Computed values

crystal  space group  theory  result
BaCu2O3  Cmmm  r2SCAN  mean onsite force constant of the barium atoms 101 N/m; mean onsite force constant of the copper atoms 230 N/m; mean onsite force constant of the oxygen atoms 149 N/m
Bi2ZnCoO6  R3  r2SCAN+U  mean onsite force constant of the bismuth atoms 184 N/m; mean onsite force constant of the zinc atoms 132 N/m; mean onsite force constant of the cobalt atoms 427 N/m; mean onsite force constant of the oxygen atoms 155 N/m